First-principles data

Formula; Symmetry; System; Functional; Remark; Result; measured
C2H6N10S2; P-1; -; rVV10; -; E_f 0.2 eV/atom; -
Al5Ga3N7As; P3m1; -; vdW-DF2; -; E_f -0.9 eV/atom; -
NiFeCe2N; P4/mmm; -; MACE-MPA-0 (machine-learned potential); -; "Hill shear modulus 22.40 GPa; isotropic Young's modulus in the Voigt–Reuss–Hill (VRH) scheme 61.66 GPa; elastic constant C11 139.1 GPa; elastic constant C12 62.54 GPa; elastic constant C13 43.04 GPa; elastic constant C33 175.1 GPa"; -
In3CuAg4; P3m1; -; PBEsol; -; E_f 0.1 eV/atom; -
NiW3Ti2; C2; -; r2SCAN; -; density of states within about 0.2 eV of the Fermi energy 0.822 states/eV per atom; -
CoMn3; I4/mmm; -; PBEsol; -; E_f 0.0 eV/atom; -
B4As3N; P-43m; -; MACE-MPA-0 (machine-learned potential); -; "theoretical Vickers hardness (H_v, empirical model) 13.09 GPa; polycrystalline P-wave velocity 7.587 km s⁻¹; polycrystalline shear wave velocity 4.227 km s⁻¹; θ_D from elastic constants 611.0 K"; -
SrCdCu2As2; P-3m1; -; r2SCAN; -; E_f -0.5 eV/atom; -
SnRu4Nb3; R-3m; -; PBEsol; -; calculated VBM–CBM gap 0.0 eV; -
hexagonal La2O2S; P-3m1; +4.5% biaxial strain in the (0001) plane; r2SCAN; -; "a 4.237 angstrom; c-axis length 6.689 angstrom; density 5.460 g/cm3; average nearest-neighbor distance 2.472 angstrom; minimum first-shell distance around O 2.319 angstrom; longest O–X distance (X = first-shell neighbor) 2.521 angstrom"; unstrained La2O2S (hexagonal, P-3m1): a = 4.051, c = 6.943 Å, density 5.81 g/cm³
Ca2FeRu3Si2P2; Cm; -; r2SCAN; -; E_f -0.8 eV/atom; -
Mn3Pd3PtFe; Pmm2; -; SevenNet-0 (machine-learned potential); not the ground state; E_f -0.1 eV/atom; -
PdPt2AgO6; Cmmm; -; SOGGA; -; "589 nm reflectivity 39.28 %; n at 589 nm 3.552; optical extinction coefficient at a wavelength of 589 nm 1.637; n at 193 nm 1.492; optical extinction coefficient at a wavelength of 193 nm 1.456"; -
CrCo2PdN; P4/mmm; +0.8% uniaxial strain along [001]; PET-OMat-S (machine-learned potential); -; volume per atom 11 A^3/atom; -
C12H4F4Cl2O2; P-1; at 3 GPa; r²SCAN+D3(BJ); -; "a 5.232 angstrom; lattice parameter b 5.293 angstrom; c-axis length 9.364 angstrom; density 2.143 g/cm3; average nearest-neighbor distance 1.265 angstrom; minimum first-shell distance around C 1.079 angstrom"; -
AlPt2Ti; P4/mmm; -3% biaxial strain in the (001) plane; HSE06; -; wavenumber of the lowest-lying optical phonon at the Brillouin zone centre (negative if imaginary) 78.34 1/cm; -